Calculated properties

- low-k organosilicate glass (SiCOH) with a 1:3 CH3:Si ratio (Si30C10O55H30 supercell), reaction Si-CH3 + H2S → Si-SH + CH4 of one molecule with one Si-CH3 bond, at one 1.84 Å bond picked for a low transition state, with the attacked Si bonded to 3 O and 1 C, and the leaving C to 3 H and 1 Si at angles of 109°, 111° and 112° to the bond: r2SCAN+rVV10 (remark: barely checked against measurements; the glass is a bond-switching model; probably about 0.2 eV too low, to judge by coupled cluster on molecules) transition-state energy (relative to the free gas and the empty glass) 1.98 eV, activation barrier (from the molecule's lowest state beside the bond) 2.42 eV
- the reaction CH3OH* → CH2OH* + H* on Ru(10-15) precovered with 5.9 C2H5 per nm², 1.35 nm² cell: r2SCAN+rVV10//rev-vdW-DF2 (remark: the same calculation in rev-vdW-DF2 missed its lab check on clean surfaces' barriers; the layer has a lower arrangement that the search missed; the barrier may be too high, as the path starts above the reactants' lowest state; the layer rearranges into a higher form than its reference, and a lower one may exist; the search may have missed a lower arrangement of the layer) activation barrier from the adsorbed reactant 1.10 eV, energy of the transition state relative to the gas-phase reactant 0.38 eV, energy of the transition state less that on the clean surface, both relative to the gas 1.19 eV
- reaction Hf(N(CH3)2)3(Cp)* → Hf(cyclo[CCHCHCHCH])(N(CH3)2)3* + H* on Si-terminated HfSi(210) (axes b < c < a): RPBE//rev-vdW-DF2 (remark: the reactant is unbound in this method, so this means little) activation barrier from the adsorbed reactant 1.14 eV
- gas-phase dissociation CrCp(CO)(NO)⁺ → Cr(CO)(NO) + Cp⁺: ωB97M-V//ωB97X-D3(BJ) (remark: not checked against measurements; a ground state's spin is unsure; spin-contaminated) dissociation energy at 0 K 4.78 eV
- pristine Au(111), ordered monolayer of the carboxylic acid C12H24O3 (R-COOH → RCOO* + ½ H2, R = 11-hydroxyundecyl), 4.58 molecules per nm², 1 per cell: optB88-vdW on rev-vdW-DF2 geometries (remark: not checked against measurements; noisy by about 0.05 eV; without the herringbone reconstruction) work function of the uncoated surface 5.46 eV
- the reaction Hf(N(CH3)2)2(NH3)* → Hf(N(CH3)2)2* + NH3* on Hf/N-terminated HfN(100): harmonic transition-state theory on rev-vdW-DF2 (remark: this method missed its lab check on barriers; only an estimate, as no saddle converged) log10 of the forward rate constant in s⁻¹ (200 °C) 3.8, log10 of the forward rate constant in s⁻¹ (300 °C) 5.4, log10 of the forward rate constant in s⁻¹ (400 °C) 6.6, log10 of the backward rate constant in s⁻¹ (300 °C, per site at unit coverages) 4.8
- α-cristobalite SiO2(101) with a single-silanol density of 4.9 nm⁻², band of the O-H stretch of OH bonded to Mo (one mode per cell) at the reacting site after the step O-MoCl3(OH)* + H2O → O-MoCl2(OH)2* + HCl (earlier: MoCl5 binds at O-H and loses Cl as HCl, then H2O replaces the grafted group's Cl with OH, releasing HCl), 1.6 nm² cell: rev-vdW-DF2 (remark: such values missed their lab check in r2SCAN+rVV10; the product may have lower forms) harmonic wavenumber 3565 cm-1
- RhSi (Pnma), migration of the Sn interstitial, axes b < a < c: r²SCAN Bader charge of Sn (in the lowest state) 0.76 e, magnetic moment of Sn (in the lowest state) 0 μB, relaxation volume (in the lowest state) 24.3 Å³, shortest Sn-Rh distance (in the lowest state) 2.56 Å, shortest Sn-Si distance (in the lowest state) 2.78 Å
- fluorine-passivated α-Al2O3(0001) with 10.2 fluorine atoms per nm², ligand transfer F* + Zn(C2H5)2 → C2H5* + ZnF(C2H5), which hands C2H5 to a top Al atom (originally bonded to 2 O and 2 F), 1.37 nm² cell: transition-state theory on RPBE//r2SCAN+rVV10 (remark: r2SCAN+rVV10 missed its lab check on barriers; the products lie above the transition state; the starting site has a lower form) log10 of the rate of crossing the barrier in s⁻¹ (from the gas at 1 Torr, per free site, 150 °C) -6.2, log10 of the rate of crossing the barrier in s⁻¹ (from the gas at 1 Torr, per free site, 250 °C) -5.0, log10 of the rate of crossing the barrier in s⁻¹ (from the gas at 1 Torr, per free site, 350 °C) -4.1
- rutile SnO2 (P42/mnm), In on Sn's site next to Sb on Sn's site, charge +1, spin 1/2, about Cs symmetry, nucleus: In with 6 O at 2.10 to 2.28 Å, part of the defect, 2.28 Å from the atom with the most spin: HSE (remark: the isotropic part lacks core polarization) principal ¹¹⁵In hyperfine value (smallest in size) -43.3 MHz, principal ¹¹⁵In hyperfine value (middle in size) -45.0 MHz, principal ¹¹⁵In hyperfine value (largest in size) -49.5 MHz
- HfO2 (monoclinic, (001) orientation) on SiO2 (amorphous), O vacancy with added N (charge +2; spin moment 1 μB; 0.3 Å into the amorphous SiO2 from the interface; nearest its centre are N at 0.0 Å, O at 1.4 Å and Si at 1.8 Å) in a stack: PBEsol on HSE06 geometries (remark: atoms' shifts narrowly missed their lab check; one small model of the interface; includes a wider rearrangement of the stack; atoms move off their sites) initial-state O 1s binding-energy shift caused by the defect (one atom 2.9 Å from the defect's centre) 0.56 eV, initial-state O 1s binding-energy shift caused by the defect (one atom 3.0 Å from the defect's centre, the lower in value of 2 sorts there) 0.67 eV, initial-state O 1s binding-energy shift caused by the defect (one atom 3.0 Å from the defect's centre, the higher in value of 2 sorts there) 0.89 eV, initial-state O 1s binding-energy shift caused by the defect (one atom 3.2 Å from the defect's centre) 1.31 eV, initial-state O 1s binding-energy shift caused by the defect (one atom 3.3 Å from the defect's centre) 0.65 eV, initial-state Hf 4f binding-energy shift caused by the defect (one atom 3.3 Å from the defect's centre) 0.81 eV
- bare (110) surface of GaAs, etch step *GaCl + Cl2(g) → *GaCl-Cl + Cl (on 1 As), where Cl is shared with Ga (Cl2 splitting its Cl-Cl bond; once the site has reacted with 1 Cl2), 1.35 nm² cell: HSE06-D3(BJ)//r2SCAN+rVV10 (remark: not checked against measurements) adsorption energy before reaction (negative if bound) -0.46 eV, reaction energy (from the separated reactants to the product) -2.12 eV
- C_O-H complex near the a-Al2O3/a-InGa3Zn2O8 interface, 1.0 Å into the amorphous InGa3Zn2O8 from interface 1: TASK (remark: one site in one model; a metastable level in HSE06; the glass itself may hold the carrier; the passivant doesn't stay bonded at the defect; a nearby site is lower; a lower state of another sort isn't counted; includes a wider rearrangement of the stack; an unsure charge correction; the same calculation in HSE06 missed its lab check) transition level above valence band of amorphous InGa3Zn2O8 (+4/+3) 2.55 eV
- wurtzite ZnO, As on the O site (As(O)), net spin 1 μB at charge 0 and 0 μB at charge -1: r2SCAN + one-dimensional multiphonon theory with HSE06 coupling (remark: other routes probably dominate; such values missed their lab check badly, and real capture can be far faster) direct multiphonon capture cross-section at 300 K (electron capture at charge 0) 6.8e-19 cm²
- VSi2 (P6222), N interstitial (N(i)), under 1 bar of N2, if no compound forms: RPBE on rescaled r2SCAN geometries (remark: not checked against measurements) log10 of the solubility in N atoms per host atom (100 °C) -33.5, log10 of the solubility in N atoms per host atom (400 °C) -20.7, log10 of the solubility in N atoms per host atom (800 °C) -14.7
- W2C (P-31m), Os interstitial (Os(i)): optB86b-vdW on r2SCAN geometries (remark: not checked against measurements) solution energy (against bulk Os) 5.87 eV
- GaAlAs2 (space group P-4m2) in which Si replaces 3.12% of the Al atoms (3.4×10²⁰ cm⁻³), ordered alloy, periodic array of neutral dopants, at the undoped r2SCAN lattice, no spin-orbit coupling: r²SCAN (remark: not checked against measurements) number of free electrons per dopant 1
- ZrN (Fm-3m), vacancy-assisted Os migration, on Zr's site, paired with a vacancy of Zr: RPBE on r2SCAN geometries (remark: not checked against measurements; a structure wasn't relaxed in its final electronic state) solute-vacancy binding energy (positive if they attract) 0.37 eV
- surface-bound Si(CH3)3(N(C(CH3)(NCH3))(CH3)) splitting into surface-bound Me-amd and Si(CH3)3 on Ni(111), Me-amd: N,N'-dimethylacetamidinate: rev-vdW-DF2 N-Si distance in the transition state (breaking bond) 2.27 Å, magnitude of the transition state's imaginary frequency (rigid slab) 227 cm-1, net Bader charge on the adsorbate in the transition state -0.30 e, zero-point correction to the forward barrier -0.04 eV
- orthorhombic Hf0.5Zr0.5O2 between TiN(111) electrodes with 5.6 more O per nm², O atom (bonded to 2 Hf at 2.10 to 2.29 Å and 3 Ti at 2.14 to 2.40 Å; 3.3 Å from the defect's centre; 1.5 Å outside the electrode's outer plane that the polarization points towards) at F on O's site (3.8 Å into the orthorhombic Hf0.5Zr0.5O2 from the electrode's outer plane that the polarization points towards) in a stack: r2SCAN ΔSCF (remark: atoms' shifts narrowly missed their lab check; one small model of the interface; the oxide has a head-to-head domain wall; the oxide's binding energies are probably too high) core-level O 1s binding energy (from the Fermi level, calibrated to one measured line) 532.00 eV
- product complex for the gas-phase ligand-exchange reaction MoO(CH3)3Cl + Al(CH3)3 → MoO(CH3)4 + Al(CH3)2Cl, singlet: ωB97X-V Al-Cl distance (bond that the reaction forms) 2.27 Å, Al-Cl Mayer bond order (bond that the reaction forms) 0.63
- V2N (P-31m), migration of the Mo interstitial: r²SCAN (remark: not checked against measurements) migration barrier (within the (001) plane) 1.23 eV, migration barrier (in all three dimensions) 1.55 eV, solution energy at the highest saddle (against bulk Mo) 7.65 eV
- Al7BN8 (Cm), interstitial K, an ordered alloy: HSE (remark: a lower state may be missing; the guest may have taken a host atom's site; the carriers may be the host's own; the host's gap may be too narrow; this method missed its lab check) transition level above valence band (+1/0) 3.65 eV, transition level below conduction band (+1/0) 1.39 eV
- short-circuited metal-insulator-metal stack (metal: Mo(110), insulator: wurtzite Al0.67Sc0.33N(0001)), 8 cation planes thick, ordered alloy with zigzag chains of the rarer cation, at -2% biaxial strain, bcc Mo strained to fit the film, abrupt single-domain model: r2SCAN+rVV10 (remark: the same calculation in HSE06 missed its lab check; the electrode is strained by up to 6.3%) electron barrier (interface that the polarization points away from) 1.11 eV, electron barrier (interface that the polarization points toward) 1.76 eV, hole barrier (interface that the polarization points away from) 2.49 eV, hole barrier (interface that the polarization points toward) 1.84 eV
- (11-20)-oriented 4H-SiC with its surface capped by H atoms, reaction Al(CH3)3(g) + H* → Al(CH3)2* + CH4(g) (exchange with a surface group; the two bonds swap partners) at a surface Si atom, 1.07 nm² cell: r2SCAN+rVV10 (remark: charges from the smooth valence density) Bader charge of the reacting Si atom at the transition state 1.95 e, Bader charge of the reacting H atom at the transition state -0.25 e, Bader charge of the reacting Al atom at the transition state 2.23 e, Bader charge of the reacting C atom at the transition state -0.54 e
- sphalerite-type CdTe, complex formed by a Cd-site vacancy and a H interstitial (V(Cd)–H(i)), charge -1, C3v symmetry, atom: the defect's H, with 1 Te as neighbours: r²SCAN single-atom (Einstein) wavenumber (stiffest axis, with all other atoms held) 2051 cm-1, single-atom (Einstein) wavenumber (middle axis, with all other atoms held) 376 cm-1, single-atom (Einstein) wavenumber (softest axis, with all other atoms held) 374 cm-1
- H-terminated Si(100)-(2×1) (one H per dimer atom), band of the rock of CH3 bonded to C (the lower in wavenumber of 2 such; 2 modes per cell) at the reacting site after the step Si-H* + Hf(MeCp)2Me(OMe) → Si-Hf(MeCp)2(OMe)* + CH4, 1.2 nm² cell: r2SCAN+rVV10 (remark: the product may have lower forms) harmonic wavenumber (intensity-weighted mean) 993 cm-1, harmonic wavenumber with D in place of H 779 cm-1
- reaction MoO2(acac)2* → MoO(acac)2* + O* on Mo(110) precovered with 4.6 O per nm², 1.75 nm² cell, acac: acetylacetonate: rev-vdW-DF2 (remark: this method missed its lab check on clean surfaces' barriers; the barrier may be too high, as the path starts above the reactants' lowest state; the saddle has no imaginary mode on a rigid slab; it binds differently on the clean surface) energy of the transition state less that on the clean surface, both relative to the gas 0.87 eV
- gaseous Ir(allyl)2, name: bis(allyl)iridium: binary-encounter-Bethe (BEB) theory on G0W0 levels//ωB97X-D3(BJ) (remark: not checked against measurements) total electron-impact ionization cross section at 8 eV 0.103 Å², total electron-impact ionization cross section at 10 eV 1.21 Å², total electron-impact ionization cross section at 12 eV 2.91 Å², total electron-impact ionization cross section at 15 eV 5.96 Å², total electron-impact ionization cross section at 20 eV 11.3 Å², total electron-impact ionization cross section at 30 eV 18.6 Å²
- Al on Si's site with added H near the interface of nitrided SiO2 on the polar faces of 4H-SiC, 0.5 Å into the 4H-SiC from interface 1, the Si face, (0001), of 4H-SiC against nitrided SiO2: HSE (remark: one site in one model; its depth differs with its charge; not checked against measurements) passivation reaction energy (negative if exothermic) exchanging atoms with H2 molecules (Fermi level at mid-gap of 4H-SiC) -0.83 eV
- Si(NH2)2(OH)-NH2 + N(CH3)4⁺/OH⁻ reaction in water (Si–N cleavage, silicon nitride cluster model), 3 further explicit waters, etchant at 1 mol/L, its parts already together, an alternative to the lowest path found, direct path with no adduct: ωB97M-V/C-PCM//B3LYP-D4 (remark: this method missed its lab check; ωB97M-V's Si-N barriers are far below those from measured etch rates) Gibbs energy barrier at 25 °C (largest rise from the reactants or any minimum reached first) 90.4 kJ/mol
- gas-phase protolysis NbH3Cp2 + N2H4 → NbH2(NH2NH)Cp2 + H2: ωB97X-D3(BJ) Nb-N distance (new bond in the first product) 2.06 Å, Nb-N Mayer bond order (new bond in the first product) 0.97, Hirshfeld charge on the Nb in the first product 0.55 e, H-H distance (new bond in the second product) 0.76 Å, H-H Mayer bond order (new bond in the second product) 1.00